1. c-Si, defect pair of a substitutional zinc impurity and a substitutional platinum impurity, -1 charge state, S = 1/2, symmetry close to Cs: r2SCAN on HSE06 geometries (remark: sensitive to the k-mesh) spin population summed over all Pt atoms 0.21 electrons, spin population summed over all Si atoms 0.77 electrons, spin population summed over all Zn atoms 0.02 electrons